First-principles data

[hybrid DFT (HSE06)] cubic BAs in F-43m, interstitial Co, in the lowest form on its migration path (remark: not checked against measurements): isotropic principal value of the elastic dipole (positive if it expands the crystal) (charge +1, Fermi level at the valence band top) = 10.0 eV
[hybrid DFT (HSE06)] zinc-blende indium(III) phosphide, Se_P–V_In complex, minimum-energy configuration at every charge state: isotropic principal value of the elastic dipole (positive if it expands the crystal) (charge -2, Fermi level at the valence band top) = -6.3 eV
[DFT (r2SCAN)] diamond-cubic Ge in Fd-3m, Au on Ge's site, in its lowest form at each charge (remark: the spin is unsure): isotropic principal value of the elastic dipole (positive if it expands the crystal) (charge 0) = 2.1 eV
[DD-r2SCAN] ZnTe (zinc telluride) in F-43m, Sn_Zn, minimum-energy configuration at every charge state (remark: not checked against measurements): isotropic principal value of the elastic dipole (positive if it expands the crystal) (charge 0) = 9.1 eV
[DD-r2SCAN] cubic aluminum arsenide, Ti_Al, minimum-energy configuration at every charge state (remark: not checked against measurements): isotropic principal value of the elastic dipole (positive if it expands the crystal) (charge -1, Fermi level at the valence band top) = 4.6 eV
[hybrid DFT (HSE06)] zinc-blende cadmium telluride in F-43m, Y_Cd, minimum-energy configuration at every charge state (remark: not checked against measurements): isotropic principal value of the elastic dipole (positive if it expands the crystal) (charge +1, Fermi level at the valence band top) = 4.8 eV
[DFT (r2SCAN)] cubic gallium(III) phosphide, Ti_i, lowest-energy state along the hop path (remark: not checked against measurements): isotropic principal value of the elastic dipole (positive if it expands the crystal) (charge +1, Fermi level at the valence band top) = 6.9 eV
[DD-r2SCAN] MgO (magnesia) in Fm-3m, Rh_Mg, minimum-energy configuration at every charge state (remark: the supercell may bias an open shell's anisotropy; not checked against measurements): isotropic principal value of the elastic dipole (positive if it expands the crystal) (charge -1, Fermi level at the valence band top) = 10.4 eV